formula  symmetry  case  theory  remark  result  observed
In4N3P  P3m1  Sn substituting for In (site 2 of 4), 1 in 16  r²SCAN-L  -  electronic DOS in a window of about ±0.4 eV centered on the Fermi energy 0.092 states/eV per atom  -
Ta<sub>5</sub>Mo<sub>4</sub>Ni  P4/mmm  -  PBEsol  -  incompressibility 239 GPa  -
CoCu3  C2/m  -  HSE06  -  magnetic moment per atom 0.50 μB per atom  -
TaWS2Se2  -  As substituting for Se (next to 1 Ta and 2 W) in a sheet, 1 in 12  PBEsol  -  substitution energy E<sub>sub</sub> 1.58 eV  -
Co<sub>2</sub>Cu<sub>5</sub>  C2/m  -  optPBE-vdW  -  magnetic moment per atom 0.41 μB per atom  -
TiIr<sub>2</sub>RhAl<sub>4</sub>  R-3m  -  PBEsol  not the ground state  shear sound speed (polycrystalline) 2.687 km/s; θ<sub>D</sub> from the mean sound velocity 374.4 K  -
MgAl<sub>2</sub>O<sub>4</sub>  Cmcm  substitutional Na impurity at the Al site (Na<sub>Al</sub>), doped with 25% sodium  r²SCAN  -  unit cell dimension a 2.766 Å; unit cell dimension b 9.433 Å; c-axis lattice parameter 9.921 Å; ⟨d⟩ from the doped site to its 6 NNs 2.262 Å; relative variation of the volume per atom 8.518 %  -
bcc Li  -  -  r²SCAN  -  incompressibility 13 GPa  bulk modulus = 12.1 GPa (bcc, single crystal, from stiffness constants)
B<sub>5</sub>P<sub>2</sub>AsSb<sub>2</sub>(100)  C2  t<sub>film</sub> = 11.5 Å  HISS  -  CBM depth below vacuum 4.29 eV  -
Sr<sub>2</sub>ScTaO<sub>6</sub>  C2/m  substitutional Re impurity at the Ta site (Re<sub>Ta</sub>), on 1 of 4 sublattice sites  HSE06  -  unit cell dimension a 9.824 Å; unit cell dimension b 5.678 Å; c-axis lattice parameter 5.721 Å; ⟨d⟩ from the doped site to its 6 NNs 1.960 Å; relative variation of the volume per atom -0.579 %  -
ZrSnO<sub>4</sub>(001)  C2/c  t<sub>film</sub> = 7.6 Å  rigid-ion Morse (force field)  -  surface energy per unit area 1.95 J m⁻²  -
Nb5IrRh4  P4/mmm  (101) surface, 5.6 Å film  PBEsol  -  electronic DOS in a window of about ±0.2 eV centered on the Fermi energy 1.105 states/eV per atom  -